Computed values

Ta(CH2)* → Ta* + CH2* on the Al-terminated (110) surface of Al3Ta | rev-vdW-DF2 (remark: the saddle has no imaginary mode on a rigid slab) | dTS(Ta-C), breaking bond: 5.49 Å | q_ads(TS), net Bader charge: -2.61 e | zero-point vibrational energy correction to the forward reaction barrier: 0.03 eV